{"formula": "TaI5", "sg": "Pnma", "xc": "rev-vdW-DF2", "d_min(I-Ta) [angstrom]": 2.656}